DFT results

With DFT-PBEsol, we obtain for a two-dimensional crystal of WMoSe₄ a mean nearest-neighbour distance of 2.518 Å, a thickness excluding van der Waals radii of 3.338 Å, a unit-cell edge length a of 3.269 Å, a lattice constant b of 5.663 Å and a mean distance d_avg of the 3 nearest atoms from the Se site of 2.519 Å.
With DFT-r2SCAN, we obtain for a sheet of Zr2TaNbS4Se4 (-0.75% biaxial strain in its plane) a mean nearest-neighbour distance of 2.530 Å, a thickness excluding van der Waals radii of 3.138 Å, a shortest bond length from Se to its first coordination sphere of 2.596 Å and a first-shell Se bond distance (max.) of 2.691 Å.
With DFT-PBEsol, we obtain for Al₂CoCu in P4/mmm, no. 123 (in the unit cell of Ti₂CoCu) a mean nearest-neighbour distance of 2.552 Å and a mean distance d_avg of the 14 nearest atoms from the Al site of 2.759 Å.
With DFT-PBEsol, we obtain for orthorhombic PtSi in Pnma (+3% uniaxial strain along [001], other dimensions held) a mean nearest-neighbour distance of 2.434 Å, a shortest bond length from Pt to its first coordination sphere of 2.434 Å and a first-shell Pt bond distance (max.) of 2.972 Å.
With DFT-PBEsol, we obtain for L12 TiPt₃ in Pm3̄m, no. 221 (in the unit cell of TiAl₃) a mean nearest-neighbour distance of 2.792 Å and a mean distance d_avg of the 12 nearest atoms from the Pt site of 2.792 Å.
With DFT-PBEsol, we obtain for AlLi in P6̄m2, no. 187 (in the unit cell of AlZn) a mean nearest-neighbour distance of 2.795 Å and a mean distance d_avg of the 12 nearest atoms from the Li site of 2.797 Å.
Calculations on Sn₄AsF₄Cl in Cm, no. 8 (ε_biax = +3% in the (010) plane, all other strains zero) with rev-vdW-DF2 yield a mean nearest-neighbour distance of 2.328 Å, a shortest bond length from Sn to its first coordination sphere of 2.126 Å and a first-shell Sn bond distance (max.) of 2.971 Å.
Calculations on LiAsO2 in R-3m (on the lattice of LiSbO2) with DFT-PBE yield a mean nearest-neighbour distance of 2.313 Å and a mean distance d_avg of the 6 nearest atoms from the As site of 2.277 Å.
Calculations on a sheet of MoSSe with DFT-PBEsol yield a mean nearest-neighbour distance of 2.449 Å, a thickness excluding van der Waals radii of 3.347 Å, a unit-cell edge length a of 3.155 Å and a mean distance d_avg of the 6 nearest atoms from the Mo site of 2.475 Å.
With DFT-PBEsol, we obtain for A7 antimony (ε_biax = -2.25% in the (101̄0) plane, all other strains zero) a mean nearest-neighbour distance of 2.905 Å, a shortest bond length from Sb to its first coordination sphere of 2.905 Å and a first-shell Sb bond distance (max.) of 3.238 Å.
Calculations on In2V2O3S3 in C2 (+1.6% biaxial strain in the (001) plane, other dimensions held) with DFT-PBE yield a mean nearest-neighbour distance of 2.164 Å, a shortest bond length from O to its first coordination sphere of 1.906 Å and a first-shell O bond distance (max.) of 2.159 Å.
Calculations on a two-dimensional crystal of SnGeTe₂ (+2% equibiaxial in-plane strain) with DFT-PBEsol yield a mean nearest-neighbour distance of 2.786 Å, a thickness excluding van der Waals radii of 2.991 Å, a shortest bond length from Te to its first coordination sphere of 2.713 Å and a first-shell Te bond distance (max.) of 3.270 Å.
Calculations on PbSn in P3m1, no. 156 (in the unit cell of PbGe) with DFT-PBEsol yield a mean nearest-neighbour distance of 2.958 Å and an avg. 1NN shell distance (Sn site) of 2.940 Å.
With DFT-PBEsol, we obtain for TiIn in Pm3̄m, no. 221 (in the unit cell of HfIn) a mean nearest-neighbour distance of 3.014 Å and a mean distance d_avg of the 8 nearest atoms from the Ti site of 3.014 Å.
With DFT-PBE, we obtain for LuTl3 in Pm-3m (on the lattice of LaTl3) a mean nearest-neighbour distance of 3.465 Å and a mean distance d_avg of the 12 nearest atoms from the Lu site of 3.465 Å.
With DFT-PBE, we obtain for Fe₇Co₄Pd₃ in P4/mmm, no. 123 (in the unit cell of Fe₇Co₄Ni₃) a mean nearest-neighbour distance of 2.463 Å and a mean distance d_avg of the 12 nearest atoms from the Pd site of 2.636 Å.